DFT results

- TaIr (Pnma): r2SCAN+SOC (remark: doubtful: it relaxed to a cell whose proportions differ from the given one's by over 8%) formation energy -0.65 eV per atom
- Hf3C2 (P-3m1): GGA-PBEsol formation energy -0.83 eV per atom
- Na2RbPS4 (I-42m): HSE (remark: doubtful: it includes the strain energy of another functional's geometry) formation energy -1.02 eV per atom
- Hf2TaAlC4 (Pmmm): r²SCAN formation energy -0.67 eV per atom
- HfTa2W3C6 (P4/mmm): PET-MAD-S 1.6 (machine-learned potential) formation energy -0.31 eV per atom
- YPtSb (F-43m): PET-OMat-S (machine-learned potential) formation energy -1.21 eV per atom
- LaHgHfP3 (P21/m): HSE formation energy -0.94 eV per atom
- InSiTe3 (R-3): vdW-DF3-opt1 formation energy -0.18 eV per atom
- Mg2In (Immm): LDA (remark: doubtful: it includes the strain energy of another functional's geometry) formation energy -0.09 eV per atom
- Ba3HfZr2O9 (P-3m1): optB88-vdW (remark: doubtful: it includes the strain energy of another functional's geometry) formation energy -3.70 eV per atom
- Li2Ni3Si (R-3m): mBEEF formation energy -0.32 eV per atom
- Al3NPAs (P3m1): LDA (remark: doubtful: it includes the strain energy of another functional's geometry) formation energy -0.66 eV per atom
- In2Ga2BNP4 (Cm): r²SCAN formation energy -0.21 eV per atom
- LuNi4Ge (F-43m): rMS-RPBEl formation energy -0.36 eV per atom
- Ta2NbGe6 (C222): SevenNet-l3i5 (machine-learned potential) formation energy -0.27 eV per atom
- CoRhAs2 (Pmn21): optB88-vdW formation energy -0.22 eV per atom
- PGaO2S (P4mm): SevenNet-l3i5+D3(BJ) (machine-learned potential) formation energy -0.83 eV per atom
- YRhInGa4 (P4/mmm): GGA-PBEsol formation energy -0.59 eV per atom
- LiPtGa (P63/mmc): PET-OMat-S (machine-learned potential) formation energy -0.70 eV per atom
- LaAgZn2 (R-3m): GGA-PBEsol formation energy -0.24 eV per atom
- Cs3OI (Pm-3m): r2SCAN+D4 formation energy -1.47 eV per atom
- BaSrPdAl (R3m): GGA-PBEsol formation energy -0.44 eV per atom
- Sc2HfN3 (P-3m1): r²SCAN formation energy -2.16 eV per atom
- RbZn4P2As (P4/mmm): PET-OMat-S (machine-learned potential) formation energy -0.30 eV per atom
- V5MoN6 (P-62m): optB88-vdW (remark: doubtful: it includes the strain energy of another functional's geometry) formation energy -1.26 eV per atom
- CaRhN (P4/mmm): optB88-vdW formation energy -0.96 eV per atom
- ZrPSe (Immm): r2SCAN+SOC formation energy -1.31 eV per atom
- LaSeO (Cmce): HSE formation energy -2.74 eV per atom
- Ti2PtNiGe2 (R3m): r²SCAN formation energy -0.84 eV per atom
- TiTa2VC3 (R3m): GGA-PBEsol formation energy -0.66 eV per atom
- Rb6Cl2I3Br (C2): r²SCAN formation energy -2.00 eV per atom
- ordered BeSe0.5S0.5 (Cmmm): WC formation energy -0.91 eV per atom